Computed values

| Formula | Space group | System | Functional | Remark | Solute–vacancy binding enthalpy at 0 K (positive when the pair is bound) [eV] |
|---|---|---|---|---|---|
| Ta2N | No. 162 | scandium diffusing by the vacancy mechanism, occupying the Ta lattice site, associated with a missing Ta atom | RPBE on r²SCAN geometries | not checked against measurements | -0.01 |
| Ti2N | P42/mnm | Cr migration by the vacancy mechanism, on Ti's site, paired with a vacancy of Ti | RPBE on r²SCAN geometries | not checked against measurements | 0.24 |
| Ru2Al3 | No. 139 | tungsten diffusing by the vacancy mechanism, occupying the Ru lattice site, associated with a missing Ru atom | optB86b-vdW on r²SCAN geometries | not checked against measurements | 0.26 |
| NbB2 | No. 191 | antimony diffusing by the vacancy mechanism, occupying the Nb lattice site, associated with a missing Nb atom | optB86b-vdW on r²SCAN geometries | not checked against measurements | 0.44 |
| Ni2Al3 | No. 164 | zinc diffusing by the vacancy mechanism, occupying the Al lattice site, associated with a missing Al atom | optB86b-vdW on r²SCAN geometries | not checked against measurements | 0.00 |
| RuSi | No. 221 | silver diffusing by the vacancy mechanism, occupying the Si lattice site, associated with a missing Si atom | optB86b-vdW on r²SCAN geometries | not checked against measurements; may not be converged with the cell's size | -0.19 |
| HfC | No. 225 | indium diffusing by the vacancy mechanism, occupying the Hf lattice site, associated with a missing Hf atom | r2SCAN | not checked against measurements; a lower resting form isn't counted | 1.79 |
| ZrC | Fm-3m | Pt migration by the vacancy mechanism, on Zr's site, paired with a vacancy of Zr | optB86b-vdW on r²SCAN geometries | not checked against measurements | 2.65 |